Computed values

tetragonal MgCo4Ge6 (001) [I-42m] (d_slab = 4.3 Å) was studied in vdW-DF3-opt2 (remark: doubtful: it includes the strain energy of another functional's geometry), where its surface energy γ equals 1.66 J/m2.

rhombohedral In3Se (10-10) [R-3m] (d_slab = 6.8 Å) was studied in PBEsol, where its surface energy γ equals 0.36 J/m2.

monoclinic V2IrTe6 (100) [C2/m] (d_slab = 9.6 Å) was studied in PBEsol, where its surface energy γ equals 0.70 J/m2.

Within r2SCAN, tetragonal YZnRhGe2 (100) [I-4m2] (d_slab = 4.0 Å) is found to have a surface energy γ of 1.32 J/m2.

tetragonal ZrMnGe (001) [I4/mmm] (d_slab = 13.5 Å) was studied in PET-OMat-S (machine-learned potential), where its surface energy γ equals 1.14 J/m2.

tetragonal MgZr3Co2 (101) [P4/mmm] (d_slab = 5.9 Å) was studied in EAM (force field), where its surface energy γ equals 1.76 J/m2.

Within HSE06, trigonal PbRu2O6 (11-20) [P-31m] (d_slab = 10.5 Å) (remark: doubtful: it includes the strain energy of another functional's geometry) is found to have a surface energy γ of 0.08 J/m2.

Within PBEsol, trigonal RbK3Na2As2 (11-20) [P3m1] (d_slab = 5.3 Å) is found to have a surface energy γ of 0.23 J/m2.